First-principles data

gas-phase reaction SnCp2 + H2O → SnCp(OH) + CpH
functional: transition-state theory on r²SCAN-D4//PBE0-D3(BJ)
remark: not checked against measurements; the barrier from the reactants' complex may be much higher
log10 of the rate per molecule in s⁻¹ under 100 Pa of the co-reactant (200 °C): -1.1
log10 of the rate per molecule in s⁻¹ under 100 Pa of the co-reactant (300 °C): -0.6
log10 of the rate per molecule in s⁻¹ under 100 Pa of the co-reactant (400 °C): -0.2

the gas-phase reaction Ga(iPr-amd)3 + H2O → Ga(OH)(iPr-amd)2 + HiPr-amd, iPr-amd: N,N'-diisopropylacetamidinato
functional: transition-state theory on ωB97M(2)//PBE0-D3(BJ)
remark: not checked against measurements; the barrier from the reactants' complex may be much higher
log10 of the rate per molecule in s⁻¹ under 100 Pa of the co-reactant (200 °C): -2.0
log10 of the rate per molecule in s⁻¹ under 100 Pa of the co-reactant (300 °C): -1.3
log10 of the rate per molecule in s⁻¹ under 100 Pa of the co-reactant (400 °C): -0.8